{"formula": "SrAs2O6(10-12)", "sg": "P63/mcm", "case": "outermost layer 2 O, subsurface As, from the bulk band edges", "xc": "r2SCAN", "E_vac − E_CBM [eV]": 3.5}